Simulation summary

When calcium zinc telluride (Ca₂ZnTe₃) [P6₃22] is calculated with PET-OMat-S (machine-learned potential) (remark: doubtful: the cell and its end members may not have kept one structure), the ΔH_mix relative to CaTe (P63/mmc) and ZnTe (P63/mmc) is 75.73 meV/atom.
When CaZnTe2 [P-31m] is calculated with DFT-LDA (remark: doubtful: the cell and its end members may not have kept one structure), the ΔH_mix relative to CaTe (P63/mmc) and ZnTe (P63/mmc) is 98.72 meV/atom.